Computed values

TlSbO2 in Cc, no. 9 by r2SCAN meta-GGA => formation energy from the elements -1.17 eV atom⁻¹
La2Ti4O11 in P321, no. 150 by r2SCAN meta-GGA => formation energy from the elements -3.43 eV atom⁻¹
NaZn2InTe4 in I-42m, no. 121 by HSE06 hybrid DFT => formation energy from the elements -0.63 eV atom⁻¹
ZnGaSbTe in Pmc2_1, no. 26 by r2SCAN meta-GGA => formation energy from the elements -0.32 eV atom⁻¹